Computed values

Within r²SCAN, BiSbAs2 in Pm, no. 6 is found to have an a-axis lattice constant of 4.467 Å, a cell length b of 4.122 Å and a c-axis length of 6.089 Å.

Within r²SCAN, indium incorporated on the aluminum sublattice in YZn2Al2 in I4/mmm, no. 139 (25% In) is found to have an a-axis lattice constant of 4.122 Å, a c-axis length of 11.10 Å, an average bond length at the dopant site (8 nearest neighbors) of 2.790 Å and a per-atom volume change ΔV/V0 of 3.946 %.

Zirconium incorporated on the yttrium sublattice in B2 YIn in Pm-3m, no. 221 (1 in 16) was studied in r²SCAN, where its a-axis lattice constant equals 3.740 Å, its average bond length at the dopant site (8 nearest neighbors) equals 3.192 Å and its per-atom volume change ΔV/V0 equals -1.133 %.

Within r²SCAN, silver incorporated on the copper sublattice in MgCuIn4 in I4/mcm, no. 140 (1 in 4) is found to have an a-axis lattice constant of 6.963 Å, a c-axis length of 11.17 Å, an average bond length at the dopant site (10 nearest neighbors) of 2.941 Å and a per-atom volume change ΔV/V0 of 1.703 %.

Within r²SCAN, Ti3Ni in Imm2 is found to have an a-axis lattice constant of 2.873 Å, a cell length b of 8.860 Å and a c-axis length of 4.833 Å.

Antimony incorporated on the sulfur sublattice (site 4 of 4) in VSn3S4Te4 in P3m1, no. 156 (1 in 12) was studied in rVV10, where its a-axis lattice constant equals 3.847 Å, its c-axis length equals 25.92 Å, its average bond length at the dopant site (3 nearest neighbors) equals 2.902 Å and its per-atom volume change ΔV/V0 equals 2.422 %.

YRh2As2 in P4/nmm, no. 129 was studied in r²SCAN, where its a-axis lattice constant equals 4.212 Å, its c-axis length equals 9.934 Å, its D_calc equals 8.379 g/cm^3, its mean nearest-neighbour distance equals 2.579 Å and its smallest interatomic separation equals 2.381 Å.

Within r²SCAN, iron incorporated on the aluminum sublattice (11-fold site) in δ-Al3Ni2 (1 in 18) is found to have an a-axis lattice constant of 3.998 Å, a c-axis length of 4.864 Å, an average bond length at the dopant site (11 nearest neighbors) of 2.636 Å and a per-atom volume change ΔV/V0 of -0.171 %.

Sodium incorporated on the strontium sublattice in antiferrodistortive strontium titanate (1 in 8) was studied in GGA-PBEsol, where its a-axis lattice constant equals 5.494 Å, its c-axis length equals 7.777 Å, its average bond length at the dopant site (12 nearest neighbors) equals 2.782 Å and its per-atom volume change ΔV/V0 equals -0.145 %.

Within rVV10, TiVSn2Se8 in P1, no. 1 is found to have an a-axis lattice constant of 3.706 Å, a cell length b of 6.773 Å and a c-axis length of 12.37 Å.

Within GGA-PBEsol, copper incorporated on the ruthenium sublattice in TbRuGa3 in Pm-3m, no. 221 (1 in 6) is found to have an a-axis lattice constant of 6.328 Å, an average bond length at the dopant site (8 nearest neighbors) of 2.639 Å and a per-atom volume change ΔV/V0 of 0.045 %.

Within r²SCAN, arsenic incorporated on the tin sublattice (10-fold site) in In3Au3PdSn2 in P3m1, no. 156 (1 in 8) is found to have an a-axis lattice constant of 4.528 Å, a c-axis length of 11.78 Å, an average bond length at the dopant site (10 nearest neighbors) of 3.113 Å and a per-atom volume change ΔV/V0 of -0.588 %.